r²SCAN+rVV10 run on H/Ge(100)-(2×1) with H-Ge-Ge-H dimers, etch step (*Ge)2(*GeH)Ge• + CCl4(g) → (*Ge)2(*GeH)GeCl + CCl3(g) (the dangling bond taking Cl from CCl4), simulation box with 1.28 nm² in-plane area (remark: its k-points omit Γ, so the gap may be too wide) finished: lowest unoccupied level of the slab (after the step, with any gaseous product gone, relative to vacuum) = -3.83 eV
HSE06-D3(BJ)//r²SCAN+rVV10 run on SiO2(101) (α-cristobalite, 4.9 single silanols/nm²), reaction O-H* + Ti(OtBu)4 → O-Ti(OtBu)3* + tBuOH (first ligand exchange), simulation box cross-sectional area: 1.63 nm2 finished: lowest unoccupied level of the slab (after the step, with any gaseous product gone, relative to vacuum) = -1.53 eV